{"formula": "KThO(AsO4)", "sg": "C2/c", "xc": "r2SCAN", "4s-projected electron count per As site in the occupied bands": 0.5, "normalized first moment of the occupied As 4s projected density of states about the VBM [eV]": -8.65, "4p-projected electron count per As site in the occupied bands": 1.2, "normalized first moment of the occupied As 4p projected density of states about the VBM [eV]": -5.15, "2p-projected electron count per O site in the occupied bands": 4.9, "normalized first moment of the occupied O 2p projected density of states about the VBM [eV]": -2.56}
{"formula": "BaPt2In2", "sg": "No. 129", "xc": "r2SCAN", "5p-projected electron count per Ba site in the occupied bands": 5.9, "occupied Ba 5p band centre relative to E_F [eV]": -13.54, "5d-projected electron count per Pt site in the occupied bands": 9.2, "occupied Pt 5d band centre relative to E_F [eV]": -2.93, "5s-projected electron count per In site in the occupied bands": 1.3, "occupied In 5s band centre relative to E_F [eV]": -5.64}
{"formula": "OsBe3", "sg": "No. 139", "xc": "r2SCAN", "5d-projected electron count per Os site in the occupied bands": 7.0, "normalized first moment of the occupied Os 5d projected density of states about the VBM [eV]": -3.46}
{"formula": "γ-LiFeO2", "xc": "r2SCAN+U", "3d-projected electron count per Fe site in the occupied bands": 5.7, "normalized first moment of the occupied Fe 3d projected density of states about the VBM [eV]": -5.60, "2p-projected electron count per O site in the occupied bands": 5.3, "normalized first moment of the occupied O 2p projected density of states about the VBM [eV]": -2.68}